Calculated properties

[HSE06@PBE] tetragonal Ba2HfO4 (I4/mmm): theoretical energy gap = 5.04 eV
[r2SCAN] (110) B1 MgTe surface, 12.5 Å slab: theoretical energy gap = 1.05 eV [measured: bulk MgTe (phase not stated): band gap = 3.49 eV]
[HSE06] (100) orthorhombic CuInSe2 surface (Pmn21), 6.2 Å slab: theoretical energy gap = 1.42 eV [measured: bulk CuInSe2 (phase not stated): band gap = 0.98 eV (single crystal, 100 K, direct)]
[HSEsol] (0001) rhombohedral ScInO3 surface (R-3), 14.3 Å slab: theoretical energy gap = 4.41 eV
[PBEsol] (110) chalcopyrite AgAlSe2 surface (I-42d), 8.5 Å slab: theoretical energy gap = 1.65 eV [measured: bulk AgAlSe2 (chalcopyrite, I-42d): band gap = 2.55 eV]
[HSEsol] (11-20) trigonal CdZnSeTe surface (P3m1), 8.5 Å slab: theoretical energy gap = 2.38 eV
[MS2] rock salt AlAs (Fm-3m): theoretical energy gap = 0.00 eV [measured: AlAs (F-43m): band gap = 2.16 eV (298 K)]
[r2SCAN] (0001) hexagonal Sr3CrN3 surface (P63/m), 7.9 Å slab (remark: doubtful): theoretical energy gap = 0.00 eV
[HSE06] cubic BaCaZrTiO6 (F-43m): theoretical energy gap = 3.90 eV
[PBE0@PBE] orthorhombic Cs2Y2Hg2Se5S (Amm2): theoretical energy gap = 3.07 eV
[HSE06@PBE] monoclinic InAuS3 (Cc): theoretical energy gap = 2.07 eV
[HSE06@PBE] (110) tetragonal Na2BrF surface (P4/mmm), 8.4 Å slab: theoretical energy gap = 6.04 eV